DFT results

Compound	Symmetry	Case	Method	Remark	Result
Ba<sub>4</sub>MgZn	#123	-	HISS	-	wavenumber of the lowest-lying optical phonon at the Brillouin zone centre (negative if imaginary) 25.41 cm-1
InGaNAs	#31	-	DFT (PBEsol)	-	formation energy from the elements -0.1 eV per atom
Ag<sub>4</sub>S<sub>3</sub>O<sub>3</sub>	#1	(100) biaxial strain, ε = +2%	r2SCAN meta-GGA	-	elastic strain energy 3.119 meV atom⁻¹; mean biaxial stress (tension positive) 1.511 GPa
Sc<sub>2</sub>GaAlN<sub>4</sub>	#10	-1% uniaxial strain parallel to [100]	evGW@r2SCAN	-	calculated E<sub>g</sub>^dir 2.673 eV
TaSi<sub>4</sub>C<sub>5</sub>	#156	-	HSE06 hybrid DFT	doubtful: it includes the strain energy of another functional's geometry	formation energy from the elements -0.1 eV per atom
ZrAl3-type Pd3In	I4/mmm	-	LDA+SOC	-	calculated VBM–CBM gap 0.0 eV
Co<sub>2</sub>Zn<sub>2</sub>Ge	#164	-	DFT (PBEsol)	-	in-plane ρλ product 9.935 10⁻¹⁶ Ω m²; (ρλ)_c 20.96 10⁻¹⁶ Ω m²; Hill-averaged Poisson ratio 0.320; longitudinal acoustic velocity (polycrystalline average) 5.362 km s⁻¹; polycrystalline shear wave velocity 2.761 km s⁻¹; elastic-constant Debye temperature T<sub>D</sub> 390.0 K
Cd<sub>6</sub>HfO<sub>8</sub>	#225	-	DFT (PBEsol)	without LO-TO splitting	highest Γ-point phonon frequency 582 cm-1